First-principles data

formula & case & functional & remark & result \\
\hline
bare TiN(100) & reaction C2H6ClSi* → CH3* + CH3ClSi* at a full inhibitor layer of dichlorodimethylsilane (bound by SiMe2Cl2 → SiC2H6Cl* + Cl*; 1.7 per nm²), 1.78 nm² cell & optB88-vdW//r2SCAN+rVV10 & r2SCAN+rVV10 missed its lab check on layers' densities and losses & kinetic barrier 1.77 eV \\
a-HfO$_2$ slab with 6.7 surface OH per nm² & reaction O-H* + HfCpCl3 → O-HfCl3* + CpH (HfCpCl3 = trichloro(cyclopentadienyl)hafnium) at a full inhibitor layer of aniline (bound by aniline + OH* → C6H6N* + H2O; 4.2 per nm²), less one molecule per cell,, cell footprint 1.19 nm² & ωB97M-V//r2SCAN+rVV10 & not checked against measurements; one patch of a glass that a learned potential made & TS energy relative to separated reactants 0.59 eV; E$_{TS}$ − E$_{IS}$, with the adsorbed state as initial state (IS) 1.54 eV; shift of the transition-state energy by the inhibitor, inhibited less uninhibited surface, each at its best site 1.72 eV; reaction energy before product desorption, relative to the separated reactants -0.13 eV; reaction energy between isolated reactants and isolated products 0.48 eV \\
clean W(110) & reaction [C6H5N]H* + Mo(NtBu)2(NMe2)2 → [C6H5N]Mo(NtBu)2(NMe2)* + HNMe2 (Mo(NtBu)2(NMe2)2 = bis(tert-butylimido)bis(dimethylamido)molybdenum) at a full inhibitor layer of aniline (bound by aniline → C6H6N* + ½ H2; 2.7 per nm²), A = 1.48 nm², P = 10 Pa & transition-state theory on optB88-vdW//r2SCAN+rVV10 & not checked against measurements; with estimated vibrations & Arrhenius activation energy for product desorption into the gas phase at 250 °C 0.77 eV; log10 k in s⁻¹ for the product desorption step at 250 °C 9.4 \\
α-cristobalite SiO2(101) with 4.9 NH2 per nm² & reaction N-H* + MoOCl4 → N-MoCl4(OH)*, 1.63 nm² cell & r2SCAN+rVV10 & other bonds change too; the saddle may be that of another motion; the slab has a lower form; the surface is metastable, as it has a lower form & d$_{TS}$(H–O) of the bond formed in the reaction 0.97 Å; d$_{TS}$(Mo–N) of the bond formed in the reaction 1.93 Å; N–H separation at the saddle point for the bond that breaks 2.68 Å; TS imaginary frequency (lower bound) 156 cm^-1 \\